Computed values

r²SCAN predicts that P63mc GaN containing 1.2×10²¹ cm⁻³ of Ca_Ga substitutional defects (2.78% of Ga sites) (ordered neutral dopants, r2SCAN lattice parameters of the pristine host, site symmetry 3m) (remark: not checked against measurements) has an average distance from Ca to its nearest neighbors of 2.220 Å, a shortest bond length around Ca of 2.213 Å, a longest Ca nearest-neighbor bond length of 2.240 Å, a Ca off-center displacement of 0.10 Å, a spin magnetic moment per dopant atom of 1 Bohr magnetons and a mean radius R_1 of the replaced atom's first coordination shell in the dopant-free host of 1.948 Å. r2SCAN+rVV10 gives the etch step F2(g) → F (on 1 In and 1 O) + F (on 2 In), with the surface's In-O parted (F2 breaking its F-F bond) on clean bixbyite-type In2O3(111) (1.78 nm² supercell) (remark: not checked against measurements) a ΔE_ads prior to reaction (< 0 when bound) of -0.46 eV, a relative energy of the product (separated reactants = 0) of -2.99 eV and a ΔE of the same dissociation, separated reactants to lowest-energy product found, bonding not necessarily as in the equation of -3.16 eV.